| compound | case | functional | remark | intensity-weighted average harmonic wavenumber [cm⁻¹] | harmonic band position after H → D exchange [cm⁻¹] |
|---|---|---|---|---|---|
| hydroxylated (101) face of α-cristobalite SiO2 with 4.9 OH nm⁻² present as single silanols | band of the C-C stretch of CH bonded to two C and Ru (mixed with the bend of CH bonded to two C and Ru; the higher in wavenumber of 2 such; 2 modes per cell) at the reacting site before the step O-Ru(C5H5)* + H2O + H2O → O-Ru(OH)* + CpH + H2O (earlier: RuCp2 binds at O-H and loses Cp as CpH), computational cell 1.6 nm² in area | r2SCAN+rVV10 | such values missed their lab check in r2SCAN+rVV10 | 1370 | 1343 |